First-principles data

Within transition-state theory on optB88-vdW//r2SCAN+rVV10, the reaction [C5H9O2]* + HfCp(NMe2)3 → NMe2* + [C5H9O2]Hf(C5H5)(NMe2)2* (HfCp(NMe2)3 = (cyclopentadienyl)tris(dimethylamido)hafnium) at a full inhibitor layer of pivalic acid (bound by tBuCOOH → C5H9O2* + ½ H2; 3.8 per nm²), less one molecule per cell, on bare Ru(0001) (1.57 nm² cell, gas at 10 Pa) (remark: not checked against measurements; from a constrained structure, not a true saddle; the final products' energy is unknown; with estimated vibrations) is found to have a log10 of net reaction events per site per second at 150 °C, disregarding competing reactions of -28.3, a log10 of net reaction events per site per second at 250 °C, disregarding competing reactions of -24.2 and a log10 of net reaction events per site per second at 350 °C, disregarding competing reactions of -21.4.
the gas-phase reaction Mo(cyclo[CH2CHCHCHCHCHCH])(CO)2 + Si(NH2)4 → MoH(cyclo[CH2CHCHCHCHCHCH])(NHSi(NH2)3)(CO)2 (second reactant: a molecular model of an amino group; surface modeled: silicon nitride) was studied in ωB97X-D3(BJ), where its first reactant's Hirshfeld charge on molybdenum equals 0.37 e, its H–N interatomic distance for the bond undergoing reaction in the second reactant equals 1.01 angstrom and its Mayer bond order in reactant 2 of the H–N bond involved in the reaction equals 0.95.